Simulation summary

Measurements on MgFe2O4 (Fd-3m) find a density of 4.52 g/cm³ (spinel, given as specific gravity) and a = 8.36 Å (spinel, 298 K). At the DFT (PBEsol) level, magnesium ferrite (Fd3̄m, cubic) (remark: not the ground state) shows a density of 4.500 g/cm³, a mean distance to the nearest neighbour of 1.982 Å, a lattice constant a of 8.389 Å and a mean distance from the Fe site to its 6 nearest neighbours of 2.013 Å. According to rev-vdW-DF2, Ga₂Se₂Te (R3̄m, rhombohedral) has a density of 5.935 g/cm³, a mean distance to the nearest neighbour of 2.616 Å, a lattice constant a of 3.804 Å, a lattice constant c of 28.46 Å and a mean distance from the Ga site to its 6 nearest neighbours of 2.757 Å. At the DFT (PBEsol) level, ZrWN₂ (P6̄m2, hexagonal) shows a density of 11.53 g/cm³, a mean distance to the nearest neighbour of 2.192 Å, a lattice constant a of 2.926 Å, a lattice constant c of 5.887 Å and a mean distance from the W site to its 6 nearest neighbours of 2.140 Å. According to r2SCAN meta-GGA, Ta₃Nb₃C₂B₄ (P3̄m1, trigonal) has a density of 10.41 g/cm³, a mean distance to the nearest neighbour of 2.273 Å, a lattice constant a of 3.219 Å, a lattice constant c of 15.80 Å and a mean distance from the B site to its 6 nearest neighbours of 2.287 Å.